{"formula": "monoclinic YHOSe", "sg": "P2_1/m", "case": "(100) surface, thickness t = 10.3 Å", "xc": "r2SCAN meta-GGA", "theoretical smallest direct gap [eV]": 2.980}